* wurtzite AlN (P63mc), +2% uniaxial strain along [11-20]: mBJ hole effective mass m_h* harmonically averaged over directions 0.744 mₑ
* rhombohedral BiCsSe2 (R-3m): r²SCAN (remark: doubtful) hole effective mass m_h* harmonically averaged over directions 0.699 mₑ